r2SCAN+D3(BJ) predicts that AlSBr (space group P3m1) has a total energy with respect to the P21/m structure of 9.05 meV atom⁻¹.

LDA gives KHCl2 (space group I4/mcm) (remark: doubtful: it includes the strain energy of another functional's geometry) a total energy with respect to the P21/m structure of -62.61 meV atom⁻¹.